Computed values

* wurtzite aluminum nitride, W_Al, spin-polarized, total moment 4 μB at charge state -1 and 5 μB at charge state -2: HISS (remark: the carrier changes its orbital on the way; such barriers missed their lab check, and real ones can be far lower) classical thermal barrier for electron capture from the 1D configuration-coordinate model, starting charge state -1 0.00 eV, Marcus-theory energy barrier to electron capture, initial charge -1 0.01 eV
* the reaction cyclo[CH2CH2CHCHCH]* → CpH* + H* on Mo/Si-terminated tetragonal MoSi2(110): RPBE//rev-vdW-DF2 (remark: not checked against measurements) energy of reaction with all species adsorbed separately 0.06 eV
* tetragonal Al3Ru2 (space group #139), iron diffusing by the vacancy mechanism, substituting for Ru, as a complex with a vacant Ru site: RPBE on r²SCAN geometries (remark: the same calculation in r2SCAN missed its lab check; an upper bound) Q at fixed vacancy concentration 2.77 eV
* In vacancy near the interface of HfO2 on In-terminated InAs(001), 6.7 Å into the InAs from interface 2, the lower cation-terminated (001) face of InAs against HfO2, at a site bonded to 4 As: DFT-HSE06 (remark: one site in one model; a broken-symmetry spin state; this method missed its lab check) U_eff (q = -2) 0.37 eV
* H absorbed interstitially just under the Al-terminated NiAl(100) surface, 1.5 H atoms/nm², lowest-energy site within 2.15 Å below the surface: r²SCAN+rVV10 on rescaled rev-vdW-DF2 geometries (remark: the same calculation in rev-vdW-DF2 missed its lab check on pure metals; the clean slab may be magnetic) dissociative absorption energy of gaseous H2 per H atom (negative for exothermic uptake) 0.82 eV
* the second transition state in the aqueous cleavage of the Si-N bond of Si(NH2)F2-N(SiH3)2 (a cluster model of silicon nitride) by H3PO4 with H3O⁺, 3 further explicit waters, etchant at 1 mol/L, its parts already together, associative path; at this point: Si-O forms: ωB97M-V/SMD//B3LYP-D4 Wiberg index of the scissile Si–N bond to the leaving group 0.72, IAO charge on the central Si atom 1.91 e, intrinsic atomic orbital (IAO) charge of the departing nitrogen -1.34 e, bond order (Wiberg) of the nascent Si–O bond 0.07
* B1-phase ZnO with Li occupying 16.7% and Sc occupying 16.7% of cation sites, fully relaxed, single Zn32Li8Sc8O48 SQS: r²SCAN+rVV10 average AIM (Bader) charge of Zn 1.32 e, average AIM (Bader) charge of Sc 2.06 e, average AIM (Bader) charge of Li 0.90 e, average AIM (Bader) charge of O -1.38 e
* gas-phase dissociative ionization e⁻ + NbF4(NHMe) → NbF3(NHMe) + F⁺ + 2 e⁻: CCSD(T)//ωB97X-D3(BJ) (remark: not checked against measurements) Eth (thermochemical, 0 K) 22.78 eV
* rock-salt zirconium mononitride, Ni_Zr–Vac_Zr center, in the lowest-energy configuration along its migration path: DFT-PBEsol (remark: a rival form or path lies close; not checked against measurements) trace of the relaxation volume tensor -3.9 Å3
* amorphous In-Ga-Zn oxide (In:Ga:Zn = 1:2:1), Ga atom (bonded to 4 O; 3.89 Å from the defect) at an O vacancy (charge +2; the missing O was bonded to 1 In, 1 Ga and 2 Zn; nearest metals Ga at 2.5 Å, In at 2.6 Å, Zn at 2.6 Å, Zn at 3.4 Å and Ga at 3.5 Å): DFT-r2SCAN (remark: not checked against measurements; a learned potential made the glass; without the cell's charged background, about 0.2 eV higher per unit of positive charge; with the core hole its sign may differ) initial-state ΔBE(Ga 1s) vs. the Ga mean in the defect-free film 0.18 eV, initial-state ΔBE(Ga 1s) vs. the same atom without the defect 0.26 eV
* a-In-Ga-O (cation ratio In:Ga = 1:2), Ga atom (bonded to 5 O; to 4 O without the defect; 3.82 Å from the defect) at interstitial H (charge +1; as a hydroxyl; nearest metals Ga at 2.5 Å, Ga at 2.6 Å, Ga at 2.8 Å, Ga at 2.9 Å and In at 3.1 Å): LAK on r²SCAN geometries (remark: such values missed their lab check; a learned potential made the glass; includes a lasting rearrangement of the glass) ⁷¹Ga quadrupole coupling constant (C_Q) -29.7 MHz
* gaseous ZrBr4, name: zirconium tetrabromide: binary-encounter-Bethe (BEB) theory on G0W0 levels//ωB97X-D3(BJ) (remark: not checked against measurements) electron-impact ionisation rate coefficient for Maxwellian electrons at kT = 2 eV 5.7e-16 m³/s, electron-impact ionisation rate coefficient for Maxwellian electrons at kT = 3 eV 5.2e-15 m³/s, electron-impact ionisation rate coefficient for Maxwellian electrons at kT = 5 eV 3.4e-14 m³/s, electron-impact ionisation rate coefficient for Maxwellian electrons at kT = 10 eV 1.7e-13 m³/s
* diamond (carbon), O_C–O_C center, charge -1, Cs but nearly C2h symmetry, atom: the defect's O with the shorter distance to its nearest C, with 2 C as neighbours: PBEsol at r²SCAN's lattice highest single-atom vibrational wavenumber with all other atoms frozen 913 cm^-1
* the reaction Ru(cymene)(tmm)* → Ru(cyclo[C(C(CH3)2)CHCHC(CH3)CHCH])(tmm)* + H* on Ru(0001) precovered with 7.5 NH per nm², 1.59 nm² cell, cymene: p-cymene, tmm: trimethylenemethane: harmonic transition-state theory on r²SCAN+rVV10//rev-vdW-DF2 (remark: the same calculation in rev-vdW-DF2 missed its lab check on clean surfaces' barriers; the layer has a lower arrangement that the search missed; any barrier to entering the layer is left out; may be too fast, as any rise to the separated fragments isn't counted) log₁₀ of the reaction probability per gas-surface collision at 300 °C, without blocking by the layer -0.8
* cubic scandium trialuminide (space group #221), Zr_Al: RPBE on r²SCAN geometries (remark: not checked against measurements) heat of solution of zirconium (references: bulk Zr and bulk Al) 0.98 eV
* an extra Sn atom in hydrogenated amorphous carbon (a-C:H) with 36% H, mean over cells' lowest sites: PBEsol on r²SCAN geometries (remark: not checked against measurements; the glass is a bond-switching model; charge or spin leaves the guest in some cells; inside a band) charge-state transition level (2+/+) referenced to the VBM -1.14 eV, charge-state transition level (+/0) referenced to the VBM -0.12 eV
* gaseous TiCl3, name: titanium trichloride: G0W0@ωB97X-D3(BJ)//ωB97X-D3(BJ) (remark: not checked against measurements) ionization energy of occupied level 7, counted from the highest, degenerate levels grouped 14.0 eV, ionization energy of occupied level 8, counted from the highest, degenerate levels grouped 24.8 eV
* interstitial oxygen in amorphous InGaZnO4 quenched at 3 K/ps, site mean: r²SCAN + transition-state theory (remark: a learned potential made the glass; not checked against measurements; it may sooner change its charge at most sites; a lower hop is often missed) log10 of the lowest-barrier hop rate per second, charge 0, O-O bond passing to another pair of O, at 100 °C 0.7, log10 of the lowest-barrier hop rate per second, charge 0, O-O bond passing to another pair of O, at 250 °C 4.3, log10 of the lowest-barrier hop rate per second, charge 0, O-O bond passing to another pair of O, at 400 °C 6.3
* hexagonal AlTi2C (space group #194), He trapped at a vacancy of C, He coordinated by 3 Ti, vacancy formation energy included, He referenced to He gas and removed C to elemental C: r²SCAN+rVV10 on rescaled r²SCAN geometries (remark: not checked against measurements) E_sol (no ZPE) 5.66 eV, solution energy with zero-point vibrational energy (ZPVE) evaluated at the r2SCAN level 5.74 eV
* wurtzite Al0.75Sc0.25N with substitutional Hf (4.17% of cations) and substitutional C (4.17% of anions), 0 GPa, one Al34Sc12Hf2C2N46 quasirandom supercell, spatially uniform +P to −P switching through P6_3/mmc: DFT (LDA) (remark: the same calculation in r2SCAN+rVV10 missed its lab check; real films switch at far lower fields) intrinsic switching field from the maximum slope of the energy path, forward 10.2 MV/cm, theoretical intrinsic coercivity from the steepest slope of the polarization-reversal path, backward 11.0 MV/cm
* interstitial Ni in amorphous AlN, +3 charge state, Fermi level at the middle of the gap, averaged over supercells using the most stable site in each: r²SCAN+rVV10 on r²SCAN geometries (remark: not checked against measurements; a learned potential made the glass; charge or spin leaves the guest in some cells) heat of solution relative to bulk Ni 4.19 eV, insertion energy relative to an isolated Ni atom -0.66 eV
* diamond cubic silicon (space group #227), B_Si–Se_Si center, charge 0, spin 1/2, about Cs symmetry, nucleus: B with 3 Si at 2.07 Å and 1 Se at 2.38 Å, part of the defect, 4.1 Å from the atom with the most spin: r²SCAN on HSE06 geometries (remark: probably depends on the cell's size; in a test radical the isotropic part was over 25% off the all-electron value) ¹¹B Fermi contact term A_iso 18.7 MHz, ¹¹B anisotropic hyperfine constant b (A∥ = a + 2b) 5.45 MHz
* hydrogen-terminated germanium (111) with one Ge-H bond per top-layer atom, etch step (*Ge)SiHF2 → *GeF + SiHF(g) (SiHF leaving), 1.25 nm² supercell: RPBE//r²SCAN+rVV10 (remark: r2SCAN+rVV10 missed its lab check on desorption) ΔE_rxn (to separated products) 2.92 eV
* the aqueous cleavage of the Si-O bond of Si(CH3)F2-OSiH3 (a cluster model of a low-k organosilicate) by HF with H3O⁺, 3 further explicit waters, etchant at 1 mol/L, its parts already together, associative path: ωB97M-V/C-PCM//B3LYP-D4 (remark: this method missed its lab check; the change with temperature is unreliable) log10 of the Eyring rate constant per bond (s⁻¹) at 80 °C and 1 M preassociated etchant -1.1
* O_i near the a-HfO2/a-InGaZn4O7 interface, layer: amorphous HfO2, distance from interface 1: 2.4 Å, bonded atoms: 3 Hf + 1 O (charge +2), 4 Hf (charge -2): DFT-HSE06 (remark: one site in one model; includes a wider rearrangement of the stack; the defect moves or rebonds away from this site; not converged with the cell's size; this method missed its lab check; includes rebonding) ΔQ (0/-2) 24.2 amu^½ Å
* V_Ga near the Al2SiO5/GaN(0001) interface, interface 1: Ga-polar GaN(0001) against Al2SiO5, site 3.5 Å into GaN with 4 N neighbours: DFT-HSE06 (remark: one site in one model; this method missed its lab check) vertical transition level relative to the valence band maximum of GaN, q = -2 → -3 3.09 eV, E_relax after vertical transition (-2 → -3) 0.69 eV, vertical transition level relative to the valence band maximum of GaN, q = -3 → -2 1.82 eV, E_relax after vertical transition (-3 → -2) 0.59 eV, ΔQ (-2/-3) 1.8 amu^½ Å
* gaseous Mo(C2H4)(CO)3, name: tricarbonyl(ethylene)molybdenum: binary-encounter-Bethe (BEB) theory on G0W0 levels//ωB97X-D3(BJ) (remark: not checked against measurements) total electron impact ionisation cross-section at 8 eV 0.0913 Å², total electron impact ionisation cross-section at 10 eV 1.12 Å², total electron impact ionisation cross-section at 12 eV 2.23 Å², total electron impact ionisation cross-section at 15 eV 4.01 Å², total electron impact ionisation cross-section at 20 eV 8.37 Å², total electron impact ionisation cross-section at 30 eV 14.8 Å²
* (110) surface of molybdenum carrying 8.0 F per nm² on the terrace, etch step *MoF5 + *F → MoF6(g) (the Mo is an adatom, and takes F from the terrace), surface unit cell of 1.12 nm²: RPBE//r²SCAN+rVV10 (remark: not checked against measurements; a higher saddle may lie on the way; a lower path may exist; the product is barely a minimum; the saddle may be that of another motion) transition-state energy relative to the adsorbed products 0.03 eV
* hexagonal hafnium (space group #194), carbon interstitial migration: RPBE on rescaled r²SCAN geometries (remark: the same calculation in r2SCAN missed its lab check on diffusivities) Em (3D diffusion, without ZPE) 2.73 eV, 3D diffusion barrier with r2SCAN zero-point correction 2.70 eV
* CH2CCH(ads) → CH2CC(ads) + H(ads) on Al/Cu-terminated η2-CuAl(001) in the b < c < a axis setting: RPBE//rev-vdW-DF2 forward barrier Ea,fwd, referenced to the adsorbed reactant 1.32 eV
* CsCl-type RuAl bicrystal with Cl-for-Al substitution at its Σ5 (210)[001] symmetric tilt boundary, solute coverage of 0.84 nm⁻²: r²SCAN + Landauer transport (remark: this method missed its lab check on pure metals' clean boundaries; may not be converged) ΔRA relative to the clean boundary -0.020 fΩ m², specific resistance (resistance × area) 1.78 fΩ m², average probability of electron reflection 70.4 %, Landauer conductance per unit area 0.3949 ×10¹⁵ S/m²
* trigonal divanadium nitride (space group #162), zirconium diffusing by the vacancy mechanism, V-site substitutional–vacancy pair, vacancy also on the V site: DFT-r2SCAN net atomic charge of Zr from Bader analysis, lowest-energy state 1.40 e, local magnetic moment on Zr in the most stable configuration 0 μ_B, ground-state relaxation volume 4.9 Å3, nearest zirconium-nitrogen separation in the lowest-energy state 2.08 Å